Computed values

According to DFT-r2SCAN, the (010) surface of La2CuSn6 in Amm2 (6.7 Å film) has a specific surface energy of 0.82 J/m².
According to rMS-RPBEl, the (010) surface of TiV2C in Cmcm (13.0 Å film) (remark: doubtful: it includes the strain energy of another functional's geometry) has a specific surface energy of 2.58 J/m².
At the r2SCAN+SOC level, the Cu$_{2}$PdY$_{3}$(101) surface in P4/mmm (9.8 Å film) shows a specific surface energy of 1.42 J/m².
According to DFT-r2SCAN, the InSrClBr$_{2}$(010) surface in P2$_{1}$/m (7.1 Å film) has a specific surface energy of 0.22 J/m².
According to DFT-PBEsol, the B2 AlDy(110) surface (5.0 Å film) has a specific surface energy of 1.00 J/m².
According to DFT-r2SCAN, the ReTe$_{2}$(001) surface in Pa-3 (9.8 Å film) has a specific surface energy of 0.61 J/m².
According to DFT-HSE06, the (101) surface of Mg4FeRh5 in P4/mmm (9.0 Å film) (remark: doubtful: it includes the strain energy of another functional's geometry) has a specific surface energy of 2.01 J/m².
At the DFT-PBEsol level, the Zn$_{2}$Cd$_{2}$MgS$_{5}$(010) surface in Cm (7.9 Å film) shows a specific surface energy of 0.48 J/m².
At the r2SCAN+rVV10 level, the KGeNO(100) surface in Pca2$_{1}$ (8.6 Å film) shows a specific surface energy of 1.06 J/m².
According to DFT-HSE06, the (110) surface of RbPS3 in Immm (5.4 Å film) has a specific surface energy of 0.06 J/m².
According to optB88-vdW, the V$_{3}$B$_{3}$C(001) surface in Cmcm (5.9 Å film) (remark: doubtful: it includes the strain energy of another functional's geometry) has a specific surface energy of 3.67 J/m².
At the PET-MAD-S 1.6 (machine-learned potential) level, the (10-10) surface of Mg4AuZn3 in R-3m (5.3 Å film) shows a specific surface energy of 0.84 J/m².